crystal  system  theory  remark  weight of the assigned motion in the band [%]
amorphous SiO2 surface with 4.1 OH groups per nm²  band of the Si-O stretch of OH bonded to Si (mixed with the motion of the slab's own bonds; the lower in wavenumber of 2 such; one mode per cell) at the reacting site before the step O-H* + Si(nPr)Cl3 → O-Si(nPr)Cl2* + HCl, 1.5 nm² cell  r2SCAN+rVV10  one small patch, and a learned potential made the glass; less sure, as it couples to atoms that were held  76
amorphous InGaZnO4 with 6.9 OH per nm²  band of the skeletal bend at Al bonded to two Cl and two O (mixed with the Al-Cl stretch of Cl bonded to Al and In; Zn-O stretch of O bonded to Al and two Zn; one mode per cell) at the reacting site before the step O-AlCl2* + H2O → O-AlCl(OH)* + HCl (earlier: AlCl3 monomer binds at O-H and loses Cl as HCl), 1.2 nm² cell  r2SCAN+rVV10  one small patch, and a learned potential made the glass; less sure, as it couples to atoms that were held  26